Simulation summary

r2SCAN run on amorphous InGaZnO4 (cooled at 270 K/ps), O atom (bonded to 2 In and 1 Ga at 1.90 to 2.24 Å), defect-free, quenched sample 4 (remark: such values missed their lab check; a learned potential made the glass) finished: electric quadrupole coupling constant C_Q of the O-17 nucleus = 4.75 MHz, electric field gradient asymmetry parameter = 0.57
r2SCAN on r2SCAN+rVV10 geometries run on low-cristobalite SiO₂ (101) facet terminated by single silanols at 4.9/nm², adsorbed product of the step O-SiMe3* + O3 → O-SiMe2(OOOMe)* (earlier: SiMe3(NMe2) binds at O-H and loses NMe2 as HNMe2), θ = 0.61 nm⁻² (remark: the product may have lower forms) finished: vacuum level (VL) shift due to the adsorbate, referenced to the adsorbate-free surface = -0.43 eV